Calculated properties

Compound & Case & Functional & Remark & E − E$_{V}$ of amorphous Si$_{3}$N$_{4}$ for the vertical 0 → -1 transition [eV] & Lattice relaxation energy following the vertical 0 → -1 transition [eV] & E − E$_{V}$ of amorphous Si$_{3}$N$_{4}$ for the vertical -1 → 0 transition [eV] & Lattice relaxation energy following the vertical -1 → 0 transition [eV] & 1D configuration coordinate offset ΔQ, charge states 0/-1 [amu^½ Å] \\
\hline
vacant N site near the interface of SiO$_{2}$ on Si$_{3}$N$_{4}$ & layer: amorphous Si$_{3}$N$_{4}$, distance from interface 2: 3.6 Å, bonded atoms: 3 Si & HSE06 & one site in one model; this method missed its lab check & 4.12 & 1.20 & 1.41 & 1.51 & 3.8 \\